At the r2SCAN+U level, Cd<sub>2</sub>NiTeO<sub>6</sub> in P2<sub>1</sub>/c shows a max. atomic moment of 1.72 Bohr magnetons, a μ_0M_s of 0.00 T and an energy by which FM order is favored over the best competing order of -4 meV per magnetic atom.